First-principles data

When MgCdZnS₃ (space group No. 8) is calculated with r2SCAN, the enthalpy of formation is -1.15 eV/atom.

When a palladium atom occupying a copper lattice site in MgCuSb (space group No. 62) (sublattice concentration 1/8) is calculated with SCAN+rVV10, the average DOS within approximately ±0.4 eV of the Fermi level is 0.169 states/eV per atom.

We ran HSE06 on a nickel atom occupying a copper lattice site (site 1 of 3) in Cu₅In (space group No. 65) (sublattice concentration 1/30) and found that its average DOS within approximately ±0.4 eV of the Fermi level is 0.256 states/eV per atom.

We ran PBEsol on a lead atom occupying an antimony lattice site in NiSnSb (space group No. 166) (sublattice concentration 1/8) and found that its unit-cell parameter a is 4.426 Å, its unit-cell edge length c is 21.80 Å, its mean dopant-site bond length (CN = 4) is 2.795 Å and its ΔV_atom/V_atom is 0.608 %.

We ran HSE06+D3(BJ) on a (112̄0) thin film of MgHgI₂ (~8 Å thick, indexed on the ordered crystal's axes) and found that its calculated bandgap is 2.48 eV.

We ran WC on Mg₃La₃Cu₃As₂P₄ (space group No. 8) (remark: doubtful: it includes the strain energy of another functional's geometry) and found that its enthalpy of formation is -0.86 eV/atom.

We ran LDA on an indium atom occupying a zirconium lattice site in WZrSe₃Te (space group No. 164) (with 25% indium) and found that its average DOS within approximately ±0.4 eV of the Fermi level is 0.309 states/eV per atom.

We ran r2SCAN on a neutral niobium vacancy in NbFeB₄ (space group No. 191) (24-atom supercell, elemental reference states) and found that its formation energy is 3.34 eV.

When a tungsten atom occupying a niobium lattice site in Cu₃Nb₂O₈ (space group No. 2) (sublattice concentration 1/4) is calculated with HISS (remark: not the ground state), the calculated electronic gap between occupied and empty levels is 0.000 eV, the net μ_spin per cell is 5 μB and the largest local spin magnetic moment μ_spin is 0.789 μB.

We ran SOGGA on the (100) surface of HfZr2TiO8 (space group Imm2) (10.1 Å film) (remark: doubtful: a label or description may not fit the structure that was computed) and found that its IP is 6.72 eV.

We ran r2SCAN on a neutral molybdenum vacancy (site 2 of 3) in Mo₅Ag (space group No. 12) (36-atom simulation cell) and found that its average DOS within approximately ±0.4 eV of the Fermi level is 0.679 states/eV per atom.

We ran r2SCAN+D3(BJ)-ATM on the (010) surface of wolframite-type ScNbO4 (space group P2/c) (5.7 Å film) (remark: doubtful: the cells may differ in a second way, such as a distortion that only some of them made, so their differences needn't come from the stated change) and found that its surface energy per unit area is 1.05 J/m^2.

We ran r2SCAN+D3(BJ)-ATM on As substituting for N in Ti4N (space group Cmmm) (1 in 6) and found that its average DOS within approximately ±0.4 eV of the Fermi level is 0.792 states/eV per atom.

When Pb4MgSe3S2 (space group P1) is calculated with r2SCAN, the hole conductivity effective mass (directional harmonic mean) is 0.287 m0 and the ΔH_mix relative to Pb₄MgS₅ (I4) and Pb₄MgSe₅ (I4) is 1.494 meV per atom.

We ran HSE06 on Pb₅SnS₆ (space group No. 10) and found that its calculated minimum direct energy gap is 0.488 eV.

We ran mBEEF on ScTiPt (space group No. 189) and found that its average DOS within approximately ±0.4 eV of the Fermi level is 0.841 states/eV per atom.

We ran r2SCAN on Sc₂Cu₂Hf₂AsS₇ (space group No. 26) (two solute atoms far from each other) and found that its calculated electronic gap between occupied and empty levels is 0.000 eV.

When a sulfur atom occupying a nitrogen lattice site (site 1 of 6) in Sn₂GeSi₃N₈ (space group No. 8) (sublattice concentration 1/16) is calculated with WC (remark: doubtful: it includes the strain energy of another functional's geometry), the substitution energy is 2.13 eV.

When a neutral aluminum antisite on the magnesium site in MgPtAl₅ (space group No. 123) (28-atom simulation cell) is calculated with HISS, the average DOS within approximately ±0.4 eV of the Fermi level is 0.275 states/eV per atom.

We ran LDA on a (101̄0) thin film of MgAl₂B₆ (~14 Å thick ({11-20} of the parent hexagonal lattice)) and found that its average DOS within approximately ±0.2 eV of the Fermi level is 0.155 states/eV per atom.

We ran LDA on the (100) facet of Mg₂AuGaSe₄ (space group No. 121) (5.9 Å thin film) and found that its electron affinity (EA) is 4.42 eV.

We ran HSE06 on a neutral molybdenum antisite on the niobium site (site 2 of 2) in ZrNb₂MoS₈ (space group No. 156) (36-atom simulation cell) (remark: doubtful) and found that its net μ_spin per cell is 4.285 μB.

We ran PET-OMAD-S (machine-learned potential) on Y₄N₃ (space group No. 139) and found that its atomic volume is 16.5 Å3/atom.

When Cu₂ZnHfS₄ (space group No. 111) is calculated with LDA, the shear modulus (VRH average) is 19.94 GPa, the modulus of elasticity (Hill average) is 56.05 GPa, the elastic stiffness coefficient c11 is 122.2 GPa, the elastic stiffness coefficient c12 is 93.73 GPa, the elastic stiffness coefficient c13 is 86.44 GPa and the elastic stiffness coefficient c33 is 114.5 GPa.